DFT results

## orthorhombic BaNCOI (Pnma, orthorhombic), (001) surface plane, film thickness 5.9 Å
HSE12s results
electron affinity χ: 1.91 eV

## triclinic LiAgCdGeSe₃Te (P1, triclinic)
PBEsol results
E_mix (ref. Li₂CdGeSe₃Te and Ag₂CdGeSe₃Te, both Cm): -2.490 meV/atom